First-principles data

## orthorhombic ThGd2P3 in #71, 155Gd Mössbauer spectrum
r2SCAN results
isomer shift against a source in SmPd3 (Gd): 0.54 mm/s
quadrupole coupling (Gd): -0.27 mm/s
field gradient Vzz (Gd): -0.62 ×10²¹ V/m²
field gradient's asymmetry (Gd): 0.94

## GdSb in Fm-3m, 155Gd Mössbauer spectrum
r2SCAN+rVV10 results
isomer shift against a source in SmPd3 (Gd): 0.56 mm/s
quadrupole coupling (Gd): -0.09 mm/s
field gradient Vzz (Gd): -0.195 ×10²¹ V/m²
field gradient's asymmetry (Gd): 0.00

## GdSbBr6 in C2, 155Gd Mössbauer spectrum
r2SCAN+rVV10 results
isomer shift against a source in SmPd3 (Gd): 0.52 mm/s
quadrupole coupling (Gd): 1.04 mm/s
field gradient Vzz (Gd): 2.37 ×10²¹ V/m²
field gradient's asymmetry (Gd): 0.20

## hexagonal GdCsTeSe in #186, 155Gd Mössbauer spectrum
r2SCAN+rVV10 results
isomer shift against a source in SmPd3 (Gd): 0.54 mm/s
quadrupole coupling (Gd): 1.22 mm/s
field gradient Vzz (Gd): 2.76 ×10²¹ V/m²
field gradient's asymmetry (Gd): 0.07

## La3GdZr4O14 in R-3m, 155Gd Mössbauer spectrum
r2SCAN results
isomer shift against a source in SmPd3 (Gd): 0.64 mm/s
quadrupole coupling (Gd): -12.46 mm/s
field gradient Vzz (Gd): -28.3 ×10²¹ V/m²
field gradient's asymmetry (Gd): 0.00

## hexagonal AlZnGd3S7 in #173, 155Gd Mössbauer spectrum
r2SCAN results
isomer shift against a source in SmPd3 (Gd): 0.58 mm/s
quadrupole coupling (Gd): -4.59 mm/s
field gradient Vzz (Gd): -10.4 ×10²¹ V/m²
field gradient's asymmetry (Gd): 0.16

## K3GdI6 in C2, 155Gd Mössbauer spectrum
r2SCAN+rVV10 results
isomer shift against a source in SmPd3 (Gd): 0.54 mm/s
quadrupole coupling (Gd): 0.67 mm/s
field gradient Vzz (Gd): 1.53 ×10²¹ V/m²
field gradient's asymmetry (Gd): 0.99

## tetragonal PtGd2RaO5 in #127, 155Gd Mössbauer spectrum
r2SCAN results
isomer shift against a source in SmPd3 (Gd): 0.57 mm/s
quadrupole coupling (Gd): 5.16 mm/s
field gradient Vzz (Gd): 11.7 ×10²¹ V/m²
field gradient's asymmetry (Gd): 0.17

## tetragonal GdCmV2O8 in #119, 155Gd Mössbauer spectrum
r2SCAN results
isomer shift against a source in SmPd3 (Gd): 0.61 mm/s
quadrupole coupling (Gd): 2.01 mm/s
field gradient Vzz (Gd): 4.57 ×10²¹ V/m²
field gradient's asymmetry (Gd): 0.00

## cubic ZnGd in #221, 155Gd Mössbauer spectrum
r2SCAN results
isomer shift against a source in SmPd3 (Gd): 0.26 mm/s
quadrupole coupling (Gd): 0.00 mm/s

## tetragonal GdOF (gadolinium oxyfluoride) in #129, 155Gd Mössbauer spectrum
r2SCAN results
isomer shift against a source in SmPd3 (Gd): 0.55 mm/s
quadrupole coupling (Gd): 3.07 mm/s
field gradient Vzz (Gd): 6.98 ×10²¹ V/m²
field gradient's asymmetry (Gd): 0.00

## orthorhombic CuGdRbSe3 in #63, 155Gd Mössbauer spectrum
r2SCAN+rVV10 results
isomer shift against a source in SmPd3 (Gd): 0.49 mm/s
quadrupole coupling (Gd): 2.08 mm/s
field gradient Vzz (Gd): 4.73 ×10²¹ V/m²
field gradient's asymmetry (Gd): 0.09

## hexagonal GdRb3Si2O7 in #194, 155Gd Mössbauer spectrum
r2SCAN results
isomer shift against a source in SmPd3 (Gd): 0.54 mm/s
quadrupole coupling (Gd): 0.18 mm/s
field gradient Vzz (Gd): 0.41 ×10²¹ V/m²
field gradient's asymmetry (Gd): 0.00

## orthorhombic CdGdKTe3 in #63, 155Gd Mössbauer spectrum
r2SCAN+rVV10 results
isomer shift against a source in SmPd3 (Gd): 0.56 mm/s
quadrupole coupling (Gd): 3.66 mm/s
field gradient Vzz (Gd): 8.32 ×10²¹ V/m²
field gradient's asymmetry (Gd): 0.08

## tetragonal Ru4GdB4 in #142, 155Gd Mössbauer spectrum
r2SCAN results
isomer shift against a source in SmPd3 (Gd): 0.47 mm/s
quadrupole coupling (Gd): -2.58 mm/s
field gradient Vzz (Gd): -5.87 ×10²¹ V/m²
field gradient's asymmetry (Gd): 0.29

## GdInF6 in Fm-3m, 155Gd Mössbauer spectrum
r2SCAN results
isomer shift against a source in SmPd3 (Gd): 0.60 mm/s
quadrupole coupling (Gd): 0.00 mm/s

## trigonal GdCu3O6H6Cl3 in #164, 155Gd Mössbauer spectrum
r2SCAN results
isomer shift against a source in SmPd3 (Gd): 0.56 mm/s
quadrupole coupling (Gd): 7.01 mm/s
field gradient Vzz (Gd): 15.9 ×10²¹ V/m²
field gradient's asymmetry (Gd): 0.00

## hexagonal Ga2CuMg3Gd3 in #189, 155Gd Mössbauer spectrum
r2SCAN results
isomer shift against a source in SmPd3 (Gd): 0.36 mm/s
quadrupole coupling (Gd): 4.50 mm/s
field gradient Vzz (Gd): 10.2 ×10²¹ V/m²

## tetragonal Cu2GdCeO2Se2 in #99, 155Gd Mössbauer spectrum
r2SCAN results
isomer shift against a source in SmPd3 (Gd): 0.55 mm/s
quadrupole coupling (Gd): 6.85 mm/s
field gradient Vzz (Gd): 15.6 ×10²¹ V/m²
field gradient's asymmetry (Gd): 0.07

## orthorhombic PdGd in #63, 155Gd Mössbauer spectrum
r2SCAN results
isomer shift against a source in SmPd3 (Gd): 0.11 mm/s
quadrupole coupling (Gd): -1.06 mm/s
field gradient Vzz (Gd): -2.40 ×10²¹ V/m²
field gradient's asymmetry (Gd): 0.45

## orthorhombic In3CuPt2YGd2 in #38, 155Gd Mössbauer spectrum
r2SCAN results
isomer shift against a source in SmPd3 (Gd): 0.36 mm/s
quadrupole coupling (Gd): 4.46 mm/s
field gradient Vzz (Gd): 10.1 ×10²¹ V/m²
field gradient's asymmetry (Gd): 0.28

## orthorhombic GdCeSe3 in #62, 155Gd Mössbauer spectrum
r2SCAN+rVV10 results
isomer shift against a source in SmPd3 (Gd): 0.56 mm/s
quadrupole coupling (Gd): -2.48 mm/s
field gradient Vzz (Gd): -5.63 ×10²¹ V/m²
field gradient's asymmetry (Gd): 0.46

## tetragonal RuGdSi in #129, 155Gd Mössbauer spectrum
r2SCAN results
isomer shift against a source in SmPd3 (Gd): 0.37 mm/s
quadrupole coupling (Gd): -2.87 mm/s
field gradient Vzz (Gd): -6.51 ×10²¹ V/m²
field gradient's asymmetry (Gd): 0.00

## tetragonal Cr2GdNaO8 in #119, 155Gd Mössbauer spectrum
r2SCAN results
isomer shift against a source in SmPd3 (Gd): 0.63 mm/s
quadrupole coupling (Gd): 1.20 mm/s
field gradient Vzz (Gd): 2.72 ×10²¹ V/m²
field gradient's asymmetry (Gd): 0.00

## CsGdNb6Cl18 in R3, 155Gd Mössbauer spectrum
r2SCAN+rVV10 results
isomer shift against a source in SmPd3 (Gd): 0.54 mm/s
quadrupole coupling (Gd): -0.82 mm/s
field gradient Vzz (Gd): -1.86 ×10²¹ V/m²
field gradient's asymmetry (Gd): 0.00

## rhombohedral GdPb4Sb3O13 in #160, 155Gd Mössbauer spectrum
r2SCAN results
isomer shift against a source in SmPd3 (Gd): 0.44 mm/s
quadrupole coupling (Gd): 5.31 mm/s
field gradient Vzz (Gd): 12.1 ×10²¹ V/m²
field gradient's asymmetry (Gd): 0.00

## cubic FeGdBa2O6 in #225, 155Gd Mössbauer spectrum
r2SCAN results
isomer shift against a source in SmPd3 (Gd): 0.45 mm/s
quadrupole coupling (Gd): 0.21 mm/s
field gradient Vzz (Gd): 0.48 ×10²¹ V/m²
field gradient's asymmetry (Gd): 0.00

## tetragonal Fe2GdGe2 in #139, 155Gd Mössbauer spectrum
r2SCAN results
isomer shift against a source in SmPd3 (Gd): 0.57 mm/s
quadrupole coupling (Gd): -0.83 mm/s
field gradient Vzz (Gd): -1.89 ×10²¹ V/m²
field gradient's asymmetry (Gd): 0.00

## GdYCu2O4 in P-3m1, 155Gd Mössbauer spectrum
r2SCAN results
isomer shift against a source in SmPd3 (Gd): 0.53 mm/s
quadrupole coupling (Gd): 10.25 mm/s
field gradient Vzz (Gd): 23.3 ×10²¹ V/m²
field gradient's asymmetry (Gd): 0.00

## hexagonal Rh5Gd in #191, 155Gd Mössbauer spectrum
r2SCAN results
isomer shift against a source in SmPd3 (Gd): 0.39 mm/s
quadrupole coupling (Gd): 5.72 mm/s
field gradient Vzz (Gd): 13.0 ×10²¹ V/m²
field gradient's asymmetry (Gd): 0.00

## monoclinic W2GdFrO8 in #15, 155Gd Mössbauer spectrum
r2SCAN results
isomer shift against a source in SmPd3 (Gd): 0.60 mm/s
quadrupole coupling (Gd): 4.96 mm/s
field gradient Vzz (Gd): 11.3 ×10²¹ V/m²
field gradient's asymmetry (Gd): 0.87

## K3GdGe3O8(OH)2 in Pnma, 155Gd Mössbauer spectrum
r2SCAN results
isomer shift against a source in SmPd3 (Gd): 0.51 mm/s
quadrupole coupling (Gd): -4.51 mm/s
field gradient Vzz (Gd): -10.2 ×10²¹ V/m²
field gradient's asymmetry (Gd): 0.56